DFT results

| compound | symmetry | case | method | remark | result | lab value |
|---|---|---|---|---|---|---|
| intermetallic ZrPb2(11-21) | P6_222 | - | RPBE | - | adsorption energy of N by RPBE -1.48 eV | - |
| SnLiAsTe | I2_12_12_1 | - | r2SCAN+rVV10 | - | density 4.67 g/cm³; energy above competing phases 126 meV/atom; cohesive energy 3.08 eV/atom | - |
| lithium tantalum oxide LiTa5O13 | Pmc2_1 | V_O center | r2SCAN, against HSE06's band edges | - | O vacancy's donor level below the conduction-band bottom 0.55 eV; defect's deepest level, from the nearer band edge 0.55 eV | - |
| Si5O2N2 | P2_1 | - | HSE06 | - | theoretical band gap 1.81 eV | - |
| Fe11TiP8O32 | P1 | - | r2SCAN+U | - | density 3.87 g/cm³; energy above competing phases 24 meV/atom | - |
| lanthanum thorium niobium oxide LaTh2NbO8 | I-42m | - | r2SCAN | - | density 7.79 g/cm³; energy above competing phases 75 meV/atom; cohesive energy 7.48 eV/atom | - |
| In8Bi | P-31m | (0001) surface | r2SCAN+rVV10 | - | surface energy 0.44 J/m2 | - |
| tantalum aluminum boride Ta2AlB6 | P6/mmm | - | r2SCAN | - | formation energy -0.47 eV/atom | - |
| Cd8Hg22AgGdS32 | P-42m | - | r2SCAN+rVV10 | - | formation energy -0.40 eV/atom | - |
| intermetallic ScCu4Au | F-43m | - | r2SCAN | - | adsorption energy of H by r2SCAN -0.49 eV | - |
| CoNi5RuPt5 | Pmmm | interstitial H | r2SCAN | - | binding energy of one added H atom -0.19 eV; volume that one added H atom takes up 1.4 Å³; change of the cell's net moment with one H atom added -1.24 μB; net moment lost on adding one H atom 1.24 μB | - |
| nickel antimonide Ni3Sb5 | Cmc2_1 | (010) slab, slab: large | RPBE | - | adsorption energy of H by RPBE 0.24 eV; adsorption energy of CO by RPBE -0.61 eV; adsorption energy of H less that of CO by RPBE 0.85 eV | - |
| LaB2C | Pmma | - | r2SCAN | - | density 5.52 g/cm³; energy above competing phases 78 meV/atom; cohesive energy 6.45 eV/atom; states at Fermi level 0.30 per eV per atom | - |
| B2O3 | P-6 | - | r2SCAN | - | mean surface energy of the equilibrium shape 0.56 J/m²; share of the equilibrium shape on its main form of face 71 %; flatness of the equilibrium shape 1; elongation of the equilibrium shape 2.14; sphericity of the equilibrium shape 0.86; formation energy of a 5 nm particle -2.421 eV per atom | B2O3 (phase not stated): mean surface energy = 0.096 J/m² (solid) |
| Ti3Ge | I4/mmm | - | r2SCAN | - | largest atomic moment 0.65 μB; magnetisation 0.00 T; size of the spin polarisation at Fermi level 0.00 %; lead of parallel spins over the best other order -12 meV per magnetic atom | - |
| gallium titanium tin oxide Ga2Ti2Sn2O9 | Pbam | (100) slab | r2SCAN | - | surface energy 0.41 J/m2 | - |
| ordered Sn0.75Ge0.25S2 | P2/m | - | G0W0 from r2SCAN | - | theoretical band gap by G0W0 2.30 eV | - |
| ordered FeGa0.5Al0.5B | Pmm2 | - | r2SCAN | - | density 5.94 g/cm³; energy above competing phases 125 meV/atom; cohesive energy 4.83 eV/atom; states at Fermi level 0.33 per eV per atom | - |
| MoSiO5 | Pnma | - | r2SCAN+U+rVV10 | - | magnetic moment 0.00 μB/atom | - |
| Cs2Cd3S4 | C222 | - | r2SCAN | - | magnetic moment 0.00 μB/atom | - |
| intermetallic Eu2Mn5Al12 | R-3m | - | r2SCAN | - | shear modulus 61 GPa; Young's modulus 147 GPa | - |
| thorium telluride ThTe2 | Pnma | - | r2SCAN | - | formation energy -1.45 eV/atom | - |
| CsInSb | C2/m | - | HSE06 | - | theoretical band gap 0.58 eV | - |
| Y2Ge3Te6 | C2/m | - | HSE06 | - | theoretical least direct gap 1.60 eV; theoretical band gap with spin-orbit coupling 1.46 eV | - |
| Ti6Zr3SbO20 | P2 | neutral V_Ti center | r2SCAN | - | change of the net moment by a vacancy 0.00 μB | - |
| Ti3O | P-31c | (11-24) surface | r2SCAN+rVV10 | - | surface energy 2.46 J/m2 | - |
| GeF2(021) | P2_12_12_1 | - | r2SCAN+rVV10 | - | surface energy 0.26 J/m2 | - |
| calcium aluminum telluride CaAl2Te4 | R-3m | - | r2SCAN+rVV10 | - | bulk modulus 27 GPa | - |
| thallium vanadium oxide TlV3O8 | Cmcm | - | r2SCAN | - | mean surface energy of the equilibrium shape 0.33 J/m²; share of the equilibrium shape on its main form of face 36 %; flatness of the equilibrium shape 1.23; elongation of the equilibrium shape 1.4; sphericity of the equilibrium shape 0.90; formation energy of a 5 nm particle -2.286 eV per atom | - |
| yttrium cobalt silicide YCoSi | P4/nmm | - | r2SCAN | the magnetic order is undecided | largest atomic moment 0.10 μB; magnetisation 0.06 T; size of the spin polarisation at Fermi level 22 %; lead of parallel spins over the best other order 2 meV per magnetic atom | - |
| CdCuLiGeS4 | Pc | - | HSE06 | - | theoretical least direct gap 2.50 eV; theoretical band gap with spin-orbit coupling 2.50 eV | - |
| PdF4 | Fdd2 | - | r2SCAN+rVV10 | - | density 5.03 g/cm³; energy above competing phases -106 meV/atom; cohesive energy 2.99 eV/atom | - |